Simulation summary

When Ag substituting for Ni in HfNiSi2 (P4/nmm) (1 in 8) is calculated with r2SCAN+rVV10, the DOS within ~0.4 eV of E_F is 0.558 states/eV per atom.

We ran GGA-PBEsol on W substituting for Ti (site 3 of 3) in Zr2Ti5N7 (I4/mmm) (20% W) and found that its DOS within ~0.4 eV of E_F is 0.439 states/eV per atom.

We ran WC on Cu2ZnGeS2Te2 (Fmm2) and found that its DOS within ~0.4 eV of E_F is 0.153 states/eV per atom.

We ran HSE06 hybrid DFT on a neutral vacancy on the Sn sublattice (VSn) (3-fold site) in Ca3Pd2Sn3 (P-1) (calculated in a cell of 32 atoms) and found that its DOS within ~0.4 eV of E_F is 0.335 states/eV per atom.

We ran HSE06 hybrid DFT on a neutral vacancy on the Y sublattice (VY) (next to 4 Ca and 8 Y) in CaMgY2 (P4mm) (calculated in a cell of 32 atoms) and found that its DOS within ~0.4 eV of E_F is 1.079 states/eV per atom.

We ran r2SCAN-L on a neutral F vacancy (2-fold site) in Rb2KPdF6 (I4/m) (30-atom cell) and found that its DOS within ~0.4 eV of E_F is 0.247 states/eV per atom.

We ran r2SCAN meta-GGA on a neutral Zr antisite on the Ta site (ZrTa) in ZrTaIr6 (P4/mmm) (calculated in a cell of 32 atoms) and found that its DOS within ~0.4 eV of E_F is 0.551 states/eV per atom.

When Hf3Ru4In (C2/m) is calculated with TASK, the DOS within ~0.4 eV of E_F is 0.429 states/eV per atom.